crystal & symmetry & system & method & logarithm of the silver tracer diffusion coefficient D* (or its upper limit) in the pristine crystal at 600 K [log₁₀ of cm²/s] & log₁₀ σ_Ag (ionic, 600 K, perfect crystal, MD with DFT-corrected potential, value or upper limit) [S/cm] & Arrhenius barrier E_act for Ag diffusion in the ideal crystal, by MD with a DFT-corrected force field [eV] \\
\hline
potassium silver calcium bromide K2Ag2Ca3Br10 & C2/m & element: Ag, temperature: 600, vacancies: 0 & PET-MAD corrected by r2SCAN+rVV10, by classical dynamics & -5.03 & -0.78 & 0.16 \\